First-principles data

- ScTi2Zn2 in I4/mmm: PBE volume 17 Å³/atom
- YGa in Cmcm: PBE net magnetic moment 0.0 μB/atom